{"formula": "Ta₃Ir₅", "sg": "Cmmm", "xc": "r2SCAN, intrinsic part, bands filled at 300 K", "remark": "without its moments", "spin Hall conductivity in r2SCAN [ħ/e S/cm]": 213, "spin Hall conductivity in r2SCAN with the spin along its own flow [ħ/e S/cm]": 102}